First-principles data

crystal & case & functional & remark & infrared intensity (per cell, field normal to the surface) [km/mol] \\
\hline
Si(100)-(2×1), with one H on each dimer atom & band of the rock of CH3 bonded to Si (mixed with the antisymmetric Si-C stretch of CH3 bonded to Si; the 2nd highest in wavenumber of 3 such; 2 modes per cell) at the reacting site after the step Si-H* + SiMe3(NMe2) → Si-SiMe3* + HNMe2, 1.2 nm² cell & rev-vdW-DF2 & not checked against measurements; the product may have lower forms & 2.3 \\
α-cristobalite SiO₂(101) with a single-silanol density of 4.9 nm⁻² & band of the bend of OH bonded to Si (the 3rd highest in wavenumber of 3 such; 2 modes per cell) at the reacting site after the step Hf-O-H* + ZrCl4 → Hf-O-ZrCl3* + HCl (earlier: HfCl4 binds at O-H and loses Cl as HCl, then H2O replaces the grafted group's Cl with OH, releasing HCl (three times)), 1.6 nm² per periodic cell & rev-vdW-DF2 & not checked against measurements; the product may have lower forms; less sure, as it couples to atoms that were held & 71 \\